| Formula | Space group | Functional | Result |
|---|---|---|---|
| (210)-oriented PtSi₂ surface | No. 225 | r2SCAN meta-GGA | E_surf 1.02 J/m2 |
| SnBrF | P21/c | r2SCAN meta-GGA | net spin moment 0.00 μ_B/atom |